crystal; system; functional; remark; Cu 2p3/2 binding energy (referenced to the Fermi level, calibrated to one measured line) [eV]; ΔE_B(Cu 2p3/2) relative to the substrate line [eV]
adsorbate-free Cu(110); "surface Cu atom (bonded to 7 Cu, and to C of the adsorbate; 0.1 Å above the adsorbate-free surface's top heavy atom; Cu-Cu 2.48 to 2.53 Å, Cu-adsorbate C 1.82 Å) beside the adsorbed product of the step CoCp(CO)2 → Co(C5H5)(CO)* + CO*, adsorption density 0.93 nm⁻²"; RPBE ΔSCF on r2SCAN+rVV10 geometries; "its lab check passed, but had no case like this; the product may have lower forms"; 933.34; 0.53